First-principles data

Si dangling bond (three Si back bonds) near the interface of HfO₂/SiO₂/Si(001), 0.6 Å into the Si from interface 4, the lower (001) face of Si against SiO2, total charge 0, reaction: Si-H + H2O → Si-OH + H2 by r²SCAN+rVV10 (remark: one path at one site in one model; an end point may not be fully relaxed; not checked against measurements) -> transition-state energy ETS referenced to the isolated neutral passivated dangling bond and H₂O(g) 1.54 eV
a Ga dangling bond (backed by two As and one O) near the interface of Al2O3 on cation-terminated In0.5Ga0.5As(001), 0.5 Å into the In0.5Ga0.5As from interface 2, the lower cation-terminated (001) face of In0.5Ga0.5As against Al2O3, total charge 0, reaction: Ga-H + H2O → Ga-OH + H2 by RPBE (remark: one path at one site in one model; an end point may not be fully relaxed; more than one step, with one saddle converged; not checked against measurements) -> transition-state energy ETS referenced to the isolated neutral passivated dangling bond and H₂O(g) 0.87 eV
DB_Si (Ge2O back-bond configuration) near the Si₀.₇₅Ge₀.₂₅(001)/SiO₂/HfO₂ interface (Si₀.₇₅Ge₀.₂₅ at the in-plane lattice constant of Si), 0.4 Å into the Si0.75Ge0.25 from interface 4, the lower (001) face of Si0.75Ge0.25 against SiO2, total charge 0, reaction: among the atoms of Si-Cl + H2O, a step that breaks Si-Cl and forms Si-O, Hf-Cl and Cl-H by HSE (remark: one path at one site in one model; a more direct path may be much lower; not checked against measurements) -> transition-state energy ETS referenced to the isolated neutral passivated dangling bond and H₂O(g) 0.80 eV
near-interface Si dangling bond with three O neighbours in SiO₂ on the polar 4H-SiC surfaces, 4.6 Å into the amorphous SiO2 from interface 1, the Si face, (0001), of 4H-SiC against SiO2, total charge 0, reaction: Si-Cl + H2O → Si-OH + HCl by r²SCAN (remark: one path at one site in one model; an end point may not be fully relaxed; a higher saddle may be missing; not checked against measurements) -> transition-state energy ETS referenced to the isolated neutral passivated dangling bond and H₂O(g) 1.07 eV